| Formula | System | Method | Remark | Result |
|---|---|---|---|---|
| H-Si(110) surface with each top Si atom singly terminated | etch step (*Si)(*SiH)SiCl2 → the surface without it + SiCl2(g) (SiCl2 leaving; once the site has reacted with 1 HCl), periodic slab with a lateral area of 1.25 nm² | transition-state theory on HSE06-D3(BJ)//r2SCAN+rVV10 with a ωB97M-V cluster correction | r2SCAN+rVV10 missed its lab check on barriers | log10 rate constant for passage through the transition state (s⁻¹, T = 25 °C) -19.1; log10 rate constant for passage through the transition state (s⁻¹, T = 250 °C) -4.8; log10 rate constant for passage through the transition state (s⁻¹, T = 600 °C) 2.7 |
| N occupying the oxygen site in amorphous 2:3:1 In-Ga-Zn oxide | on a threefold O site with Ga (1.85, 2.02 Å) and In (2.09 Å) neighbors in the defect-free host, Fermi energy at the conduction band edge, with respect to ½N2 and ½O2 | HSE06 | a learned potential made the glass; not checked against measurements, and a related check on crystals missed; one site in one model | formation energy at charge +1 4.99 eV |
| Co(CO)3(NO) adsorbed on the hydroxylated α-Al2O3 (0001) surface (15.3 bridging OH nm⁻²) | coverage 0.73 × 10¹⁴ cm⁻², molecular state | r2SCAN+rVV10 | - | Bader charge on the adsorbate (net, positive for electron loss) 0.01 e; vacuum level shift ΔE_vac due to adsorption 0.03 eV |
| bare CoSi2(111), ending in a Si-Co-Si trilayer | Si atom (in ClHSi; bonded to H and Cl, and to Co and Si of the surface) of reacted SiH2Cl2 (split into ClH2Si (on Co and Si) and Cl (on Co and Si)), coverage 0.91 per nm² | r2SCAN on r2SCAN+rVV10 geometries | other products may be lower | Q_Bader of Si (ground state) 1.84 e; Bader charge of Si with the core hole (hole charge included) 0.90 e; screening electrons gained by the adsorbate with the core hole (Bader count, which overstates charge transfer) 1.38 |
| TiCl4 adsorbed on Mo(110), with half a layer of O in threefold hollows (2×1) | coverage 0.89 per nm², intact | r2SCAN+rVV10 | not checked against measurements; partly dissociated, with a bond stretched by over 18%; at best metastable, as a reacted form is lower in r2SCAN+rVV10 | E_ads (negative for stable adsorption) -2.10 eV |
| amorphous In-Ga-Zn oxide (In:Ga:Zn = 1:1:2) | Zn atom (bonded to 4 O at 1.93 to 2.05 Å), defect-free, quenched sample 3 | r2SCAN | such values missed their lab check; a learned potential made the glass | ⁶⁷Zn quadrupole coupling constant (C_Q) 21.7 MHz; asymmetry parameter η of the electric field gradient tensor 0.43 |
| hydroxylated monoclinic ZrO2(-111) facet bearing 4.5 bridging OH groups per square nanometer | reaction C4H9O2* + H* → C4H10O2 at a full inhibitor layer of butanal (bound by butanal + H* → C4H9O*; 3.0 per nm²), lateral cell area: 1.33 nm² | optB88-vdW//r2SCAN+rVV10 | r2SCAN+rVV10 missed its lab check on layers' densities and losses; the reference surface relaxed to a lower form | energy barrier to reaction 0.89 eV; ΔEr (products adsorbed on the surface) 0.66 eV; energy change of reaction, with the gaseous product released from the surface 2.50 eV; energy required to desorb the gaseous product 1.85 eV |
| c-indium oxide | complex of interstitial H and an O monovacancy (H_i–V_O), C1-symmetric defect with net charge +1 | PBEsol at r2SCAN's lattice | the H fills the vacancy | length of the shortest H–In bond at the defect center 2.056 Å |